Computed values

We ran DFT-r2SCAN on K₂Ba₁₀Ca₂Ni₇O₂₇ (C2) and found that its maximum local magnetic moment is 1.90 Bohr magnetons, its saturation magnetic polarisation Js is 0.07 T, its magnitude of the spin polarization at the Fermi level is 94 % and its FM stabilisation energy against the most favourable competing order is 9 meV per magnetic atom.

When BVO (Cc) is calculated with DFT-r2SCAN, the formation enthalpy is -2.0 eV per atom.

When TmFePt₆ (P4/mmm) is calculated with DFT-r2SCAN, the incompressibility is 220 GPa.

When Ca₂Cu₃Mn₃Tc₈O₂₄ (Pm3̄) is calculated with r2SCAN+U, the density ρ is 6.15 g/cm3 and the energy relative to competing phases is 35 meV/atom.

We ran DFT-r2SCAN on Co₅Ti₇N₆ (P4/mmm) and found that its incompressibility is 244 GPa.

When La4Co2Sn5 (C2/m) is calculated with DFT-r2SCAN, the incompressibility is 61 GPa.

When AlMo₃N₅ (C2/m) is calculated with DFT-r2SCAN, the formation enthalpy is -0.7 eV per atom.

When the (001) surface plane of Y₁₂FeCo₄Pb (Immm) is calculated with DFT-r2SCAN, the γ_surf is 1.2 J m⁻².

When Cr₂InAs₃ (P3) is calculated with r2SCAN+rVV10 (remark: the magnetic order is undecided), the maximum local magnetic moment is 3.05 Bohr magnetons, the saturation magnetic polarisation Js is 0.20 T, the magnitude of the spin polarization at the Fermi level is 16 % and the FM stabilisation energy against the most favourable competing order is -16 meV per magnetic atom.

We ran r2SCAN+U on LaCo₂AlO₅ (P2₁/c) (remark: the magnetic order is undecided) and found that its net magnetic moment μ is 0.0 μ_B/atom.

When Fe₂GaVO₆ (P2₁/m) is calculated with r2SCAN+U, the formation enthalpy is -2.0 eV per atom.

When gamma-bismuth tungstate is calculated with r2SCANh, the calculated minimum direct energy gap is 3.32 eV, the calculated SOC-corrected band gap is 3.30 eV, the density ρ is 9.32 g/cm3 and the energy relative to competing phases is -45 meV/atom. In the lab, it shows a density of 9.5 g/cm³.

We ran DFT-r2SCAN on NaV₄S₈ (Cm) and found that its density ρ is 2.96 g/cm3, its energy relative to competing phases is 10 meV/atom, its crystal binding energy relative to isolated atoms is 4.47 eV per atom and its D(EF) is 0.20 per eV per atom.

When MgCoO₂ (P3m1) is calculated with r2SCAN+U, the energy gain ΔE of the spin-spiral (SS) state vs. the lowest collinear state is 3.3 meV per magnetic atom, the magnitude of the spin-spiral wave vector q is 813 ° per nm, the pitch length of the magnetic spiral is 4 angstrom and the canting angle from collinear alignment of the spin spiral's closest spins that rotate relative to each other is 60 °.

When HfNiAs2 (Pbam) is calculated with r2SCAN+rVV10, the mean atomic volume is 16 Å^3/atom.

When GaAl3O6 (I41/amd) is calculated with DFT-r2SCAN, the net magnetic moment μ is 0.0 μ_B/atom.

We ran r2SCAN+rVV10 on PtO(SeO₄) (C2/c) and found that its mean atomic volume is 11 Å^3/atom.

When VAu2N (I4/mmm) is calculated with DFT-r2SCAN, the density ρ is 12.63 g/cm3, the energy relative to competing phases is 341 meV/atom, the crystal binding energy relative to isolated atoms is 4.41 eV per atom and the D(EF) is 0.50 per eV per atom.

We ran DFT-r2SCAN on TaRh6Sb (Fm-3m) and found that its density ρ is 12.97 g/cm3, its energy relative to competing phases is 44 meV/atom, its crystal binding energy relative to isolated atoms is 5.81 eV per atom and its D(EF) is 0.47 per eV per atom.

When YBiCo₂Se₅ (Pm) is calculated with r2SCAN+rVV10, the maximum local magnetic moment is 2.28 Bohr magnetons, the saturation magnetic polarisation Js is 0.00 T and the FM stabilisation energy against the most favourable competing order is -141 meV per magnetic atom.

We ran DFT-r2SCAN on Ca7Ni13 (Pmna) and found that its formation enthalpy is -0.1 eV per atom.

When the (0001) surface plane of BaCdInBi₂ (P6₃/mmc) is calculated with r2SCAN+rVV10, the WF is 4.1 eV.

We ran r2SCAN+U on Li₂Mn(CO₃)₂(O₂) (P1̄) and found that its formation enthalpy is -1.6 eV per atom.

We ran DFT-r2SCAN on K₃SrF₅ (P6̄m2) and found that its mean atomic volume is 20 Å^3/atom.